Computed values

Q: What does PET-OMAD-S (machine-learned potential) give for Ge$_7$Si [Amm2, no. 38] (strained +2.25% in shear between [001] and [100])?
A: The softest optical mode frequency at q = 0 (negative if unstable) is 57.53 cm-1.

Q: What does PET-OMAD-S (machine-learned potential) give for Cu$_2$SeTe [P$\bar{6}$m2, no. 187] (-0.8% strain applied along the [0001] axis)?
A: The softest optical mode frequency at q = 0 (negative if unstable) is 93.47 cm-1.

Q: What does GFN1-xTB (tight binding) give for cubic diamond (C) (ε$_{biax}$ = +1% in the (110) plane)?
A: The softest optical mode frequency at q = 0 (negative if unstable) is 1285 cm-1.

Task: estimate the r2SCAN result for WTi [Pm$\bar{3}$m, no. 221] (+1.2% strain applied along the [111] axis).
Answer: softest optical mode frequency at q = 0 (negative if unstable) 243.5 cm-1